cubic V6PtGa (Pm-3), neutral vanadium vacancy (Vac_V), simulation box of 32 atoms
functional: r2SCAN meta-GGA
average outward displacement of the defect's nearest neighbors: -0.011 Å
maximum host-atom displacement Δr_max: 0.100 Å

Rb4SSe (R-3m), (11-20) surface, 5.5 Å film
functional: PET-MAD-S 1.6 (machine-learned potential)
specific surface energy: 0.24 J/m^2

tetragonal YIr4B4 (P42/n)
functional: DFT-LDA
density of states within about 0.4 eV of the Fermi energy: 0.323 states/eV per atom

monoclinic KNbO3 (Pm), Hf incorporated on the K sublattice (HfK), sublattice concentration 1/6
functional: r2SCAN meta-GGA
remark: doubtful: the result may have an error that comes from the set-up or the analysis
average distance from the dopant site to its 12 nearest neighbors: 2.646 Å

tetragonal Ta5Ru3 (P4/mmm)
functional: BEEF-vdW
density of states within about 0.4 eV of the Fermi energy: 1.021 states/eV per atom

monoclinic PdRhRu12 (P2/m)
functional: MACE-MPA-0 (machine-learned potential)
G_H: 185.9 GPa
Hill Young's modulus E_H: 462.3 GPa
maximum zone-centre phonon frequency ω_max of the modelled cell: 213.7 cm⁻¹
energy of mixing ΔE_mix (reference states: PdRu6 and RhRu6, both in space group R-3m): 8.447 meV per atom
Poisson's ratio (Voigt–Reuss–Hill average): 0.243
longitudinal wave velocity of the polycrystalline aggregate: 6.772 km s⁻¹

monoclinic Ga5Al2P7 (Cm), neutral P-on-Al antisite (PAl) (site 1 of 2), relative to the pure elements, supercell of 42 atoms
functional: r²SCAN+D4
energy of formation: 3.59 eV

rhombohedral MgSnSi2O6 (R3), nanosheet, 2-layer
functional: r²SCAN+D3(BJ)
remark: doubtful
VBM depth below vacuum: 3.77 eV

hexagonal Ta2PdAl3 (P63/mmc), (10-10) slab, 4.5-Å-thick slab
functional: HISS
computed bandgap: 0.00 eV

rhombohedral B3N2As (R32)
functional: DFT-LDA
elastic constant C13: 6.64 GPa
elastic constant C33: 22.50 GPa
elastic constant C44: 1.56 GPa
Poisson's ratio (Voigt–Reuss–Hill average): 0.225

orthorhombic Sc7As2Te2 (Imm2)
functional: r²SCAN+SOC
remark: doubtful: the average over energy may be far from the value at the Fermi level itself, and can even change the other way
density of states within about 0.4 eV of the Fermi energy: 0.865 states/eV per atom

tetragonal Y5NiSe4 (I4/m), (001) slab, 11.4-Å-thick slab
functional: r2SCAN meta-GGA
electron work function: 3.10 eV